Calculated properties

Crystal; Symmetry; System; Method; Remark; Result
ordered Hf₀.₅Zr₀.₅O₂; Pc; substitutional Si on the Hf site, polar orthorhombic phase, Hf and Zr in alternate (001) planes, charge -1, spin 1/2, about C1 symmetry, nucleus: Zr with 7 O at 2.09 to 2.29 Å, 3.34 Å from the atom with the most spin; HSE; -; "⁹¹Zr quadrupole coupling constant C_Q 19.6 MHz; quadrupolar asymmetry parameter η_Q 0.28; net spin within the atom's Voronoi cell 0.005 electrons; s-projected spin magnetization within the atom's PAW sphere 0.001 electrons; d-orbital spin population in the atom's PAW sphere 0.003 electrons"
monoclinic hafnium(IV) oxide; P2₁/c; substitutional Zr on the Hf site, charge -1, spin 1/2, about C1 symmetry, nucleus: Zr with 7 O at 2.11 to 2.30 Å, part of the defect and with the most spin; r2SCAN on HSE06 geometries; not checked against measurements; ⁹¹Zr quadrupole coupling constant C_Q -22.9 MHz
monoclinic zirconium(IV) oxide; -; H interstitial, charge 0, spin 1/2, about C1 symmetry, nucleus: Zr with 7 O at 2.05 to 2.30 Å, 5.71 Å from the atom with the most spin; HSE; "not checked against measurements; this charge is never the stable one"; "⁹¹Zr quadrupole coupling constant C_Q -25.2 MHz; quadrupolar asymmetry parameter η_Q 0.18"
low quartz (silicon(IV) oxide); -; Si-site vacancy neighboring substitutional Zr on the Si site, charge -1, spin 1/2, about C1 symmetry, nucleus: Zr with 6 O at 1.96 to 2.42 Å, part of the defect, 2.42 Å from the atom with the most spin; HSE; -; "⁹¹Zr quadrupole coupling constant C_Q -60.7 MHz; quadrupolar asymmetry parameter η_Q 0.73; net spin within the atom's Voronoi cell -0.004 electrons; s-projected spin magnetization within the atom's PAW sphere -0.001 electrons; d-orbital spin population in the atom's PAW sphere -0.003 electrons"
α-Al2O3; R-3c; Zr on Al's site, charge -1, spin 1, about C3 symmetry, nucleus: Zr with 6 O at 2.12 to 2.23 Å, part of the defect and with the most spin; HSE; not checked against measurements; "⁹¹Zr quadrupole coupling constant C_Q -64.6 MHz; quadrupolar asymmetry parameter η_Q 0.00"